Q: What does HSE06 on r2SCAN geometries give for an O atom (bonded to 2 Ga and 1 Zn; 2.74 Å from the defect) at an O vacancy (charge 0; the missing O was bonded to 1 Ga and 2 Zn; nearest metals Ga at 1.6 Å, Zn at 1.7 Å, Zn at 2.1 Å, Zn at 2.9 Å and Ga at 3.0 Å) in amorphous InGaZnO4 of low density (5.24 g/cm³) (remark: such values missed their lab check; a learned potential made the glass; includes a lasting rearrangement of the glass)?
A: The quadrupole coupling C_Q of ¹⁷O is 5.66 MHz.